Simulation summary

interface between SiO2 and Si(110), Si dangling bond (backed by three Si, a centre of the Pb family) near the interface, 0.9 Å into the Si from interface 2 by TASK (remark: one site in one model; the same calculation in HSE06 failed its lab check) → energy of the 0/-1 charge transition level above the valence-band maximum of silicon 0.97 eV